DFT results

Crystal, Space group, Method, Result
LaY6Se8, Fm-3m, r2SCAN+rVV10, La 5d partial density of states at the Fermi level per eV per La atom 0.73; La 4f partial density of states at the Fermi level per eV per La atom 0.076; Y 4d partial density of states at the Fermi level per eV per Y atom 0.57; Se 4p partial density of states at the Fermi level per eV per Se atom 0.067
As3PTe4Y8, R-3m, r2SCAN+rVV10, volume-normalised absorption cross-section of a small spherical particle in water over 400–700 nm 10 μm²/μm³; volume-normalised absorption cross-section of a small spherical particle in water over 700–1350 nm 15 μm²/μm³